Simulation summary

* epsilon-indium(II) selenide (No. 187), strained +1.12% in shear between [1-100] and [0001]: r²SCAN+D3(BJ) E_strain 0.107 meV per atom, τ 0.103 GPa
* triclinic Sc3CuO6 (No. 2), under biaxial strain of +3% in the (010) plane, other dimensions fixed: DFT (PBEsol) E_strain 22.63 meV per atom, mean in-plane normal stress in the tension-positive convention 10.58 GPa
* hexagonal hafnium lead carbide (Hf2PbC) (No. 194), under biaxial strain of +1.5% in the (0001) plane, other dimensions fixed: PET-MAD-S 1.6 (machine-learned potential) E_strain 6.988 meV per atom, mean in-plane normal stress in the tension-positive convention 4.035 GPa
* monoclinic Ag2InGaSe2Te2 (No. 5), (001) biaxial strain, ε = +3%: r²SCAN+rVV10 E_strain 12.00 meV per atom, mean in-plane normal stress in the tension-positive convention 2.213 GPa
* MgZn3S3Se (Amm2), -1% biaxial strain in the (001) plane: PET-OMAD-S (machine-learned potential) E_strain 0.963 meV per atom, mean in-plane normal stress in the tension-positive convention -0.746 GPa
* wurtzite magnesium selenide (No. 186), (0001) biaxial strain, ε = +1%: DFT (r2SCAN) E_strain 1.369 meV per atom, mean in-plane normal stress in the tension-positive convention 0.822 GPa
* ThCr2Si2-type SrCo2Si2, (001) biaxial strain, ε = +0.5%: MACE-MPA-0 (machine-learned potential) E_strain 0.328 meV per atom, mean in-plane normal stress in the tension-positive convention 0.634 GPa
* triclinic Lu3CuO6 (No. 2), +3% strain along [100], no Poisson relaxation: r²SCAN+D4 E_strain 8.477 meV per atom, uniaxial stress σ (positive in tension) 7.280 GPa
* Rb2CaThO4 (P2/m), +1.2% biaxial strain in the (010) plane: r²SCAN+D4+SOC E_strain 2.325 meV per atom, mean in-plane normal stress in the tension-positive convention 1.666 GPa
* tetragonal AlB2N2P (No. 119), +3% strain along [001], no Poisson relaxation: PET-OMAD-S (machine-learned potential) E_strain 10.19 meV per atom, uniaxial stress σ (positive in tension) 11.36 GPa
* orthorhombic Cd2HgZnSe3S (No. 25), (001) biaxial strain, ε = +2.4%: DFT-LDA E_strain 4.481 meV per atom, mean in-plane normal stress in the tension-positive convention 1.187 GPa
* zinc-blende ZnS, under biaxial strain of +1% in the (111) plane, other dimensions fixed: DFT (PBEsol) E_strain 1.434 meV per atom, mean in-plane normal stress in the tension-positive convention 1.823 GPa
* tetragonal ordered AuBr0.5I0.5 (No. 113), +0.5% uniaxial strain parallel to [110]: r²SCAN+D3(BJ) E_strain 0.041 meV per atom, uniaxial stress σ (positive in tension) 0.087 GPa
* 10H-carborundum (No. 156), +0.5% uniaxial strain parallel to [0001]: Tersoff (force field) E_strain 0.425 meV per atom, uniaxial stress σ (positive in tension) 2.626 GPa
* LiO (P-6m2), +3% shear strain between [0001] and [11-20]: DFT-LDA E_strain 0.412 meV per atom, τ 0.554 GPa
* monoclinic MgZn4Se3Te2 (No. 8), (001) biaxial strain, ε = -2%: PET-MAD-S 1.6 (machine-learned potential) E_strain 5.665 meV per atom, mean in-plane normal stress in the tension-positive convention -1.741 GPa
* rhombohedral ordered Sc0.5In0.5N (No. 160), +1.5% strain along [0001], no Poisson relaxation: DFT (r2SCAN) E_strain 2.274 meV per atom, uniaxial stress σ (positive in tension) 3.528 GPa
* orthorhombic Ag2HgSnS2Se2 (No. 42), (001) biaxial strain, ε = +1.2%: BEEF-vdW E_strain 0.816 meV per atom, mean in-plane normal stress in the tension-positive convention 0.403 GPa
* Al2AsSb (P-4m2), -1.5% uniaxial strain along [110], other dimensions held: PBEsol+D3(BJ) E_strain 1.841 meV per atom, uniaxial stress σ (positive in tension) -1.464 GPa
* MgZnSe2 (P-4m2), +1.5% biaxial strain in the (001) plane: DFT (PBEsol) E_strain 1.670 meV per atom, mean in-plane normal stress in the tension-positive convention 0.831 GPa
* Ag2HgSnS4 (I-42m), -1% uniaxial strain along [001]: vdW-DF2 E_strain 0.185 meV per atom, uniaxial stress σ (positive in tension) -0.195 GPa
* rhombohedral YAl3O6 (No. 146), +2.25% uniaxial strain parallel to [0001]: SCAN+rVV10 E_strain 4.123 meV per atom, uniaxial stress σ (positive in tension) 6.507 GPa
* orthorhombic YScN2 (No. 59), under biaxial strain of +1.5% in the (001) plane, other dimensions fixed: DFT (PBEsol) E_strain 7.629 meV per atom, mean in-plane normal stress in the tension-positive convention 6.529 GPa
* orthorhombic Sc2HfN (No. 71), under biaxial strain of +2.4% in the (001) plane, other dimensions fixed: PET-OMat-S (machine-learned potential) E_strain 18.20 meV per atom, mean in-plane normal stress in the tension-positive convention 6.391 GPa
* wurtzite cadmium monoxide (No. 186), (10-10) biaxial strain, ε = +1.5%: r²SCAN+D4 E_strain 1.185 meV per atom, mean in-plane normal stress in the tension-positive convention 0.818 GPa
* tetragonal ruthenia (RuO2) (No. 136), strained +3.6% in shear between [110] and [001]: GFN1-xTB (tight binding) E_strain 3.186 meV per atom, τ 2.665 GPa
* rhombohedral CdAlAsSe (No. 160), (0001) biaxial strain, ε = -2%: DFT (PBEsol) E_strain 7.458 meV per atom, mean in-plane normal stress in the tension-positive convention -2.402 GPa
* tetragonal LaAgOSe (No. 129), -2% uniaxial strain parallel to [001]: MACE-MPA-0 (machine-learned potential) E_strain 1.408 meV per atom, uniaxial stress σ (positive in tension) -1.112 GPa
* orthorhombic silicon monotelluride (SiTe) (No. 36), (010) biaxial strain, ε = -1%: PET-OMAD-S+D3(BJ) (machine-learned potential) (remark: doubtful: it relaxed to a cell whose proportions differ from the given one's by over 8%) E_strain 1.209 meV per atom, mean in-plane normal stress in the tension-positive convention -0.773 GPa
* tetragonal Pt2AgAu5 (No. 139), -3% uniaxial strain parallel to [110]: EAM (force field) E_strain 2.647 meV per atom, uniaxial stress σ (positive in tension) -1.695 GPa
* Mg4Pt3AuGa2 (C2), +3% biaxial strain in the (001) plane: PET-OMAD-S (machine-learned potential) E_strain 13.43 meV per atom, mean in-plane normal stress in the tension-positive convention 3.999 GPa
* tetragonal InAl3P2As2 (No. 115), +2% uniaxial strain parallel to [110]: GFN1-xTB (tight binding) E_strain 1.398 meV per atom, uniaxial stress σ (positive in tension) 1.033 GPa